Computed values

rhombohedral Ni$_{3}$Mo [R-3m, #166], in the MoPd$_{3}$ lattice / DFT (r2SCAN) / mean nearest-neighbor separation 2.749 Å / mean distance between the nickel site and the 12 closest atoms 2.763 Å